First-principles data

bare Mo(110), surface Mo atom (bonded to 10 Mo, and to Ta and Cl of the adsorbate; level with the adsorbate-free surface's top heavy atom; one of 2 alike) beside the adsorbed product of the step TaCl5 → TaCl4* + Cl*, coverage 0.89 per nm² | r2SCAN ΔSCF on r2SCAN+rVV10 geometries (remark: its lab check passed, but had no case like this; the product may have lower forms) | Mo 3d5/2 core-level binding energy (CLBE, Fermi-level reference, aligned to one measured peak) 227.55 eV | EB(Mo 3d5/2) − EB(substrate Mo 3d5/2) -0.34 eV | ΔBE_initial(Mo 3d5/2) vs. substrate peak -0.34 eV | relaxation contribution to the Mo 3d5/2 chemical shift with respect to the substrate peak 0.00 eV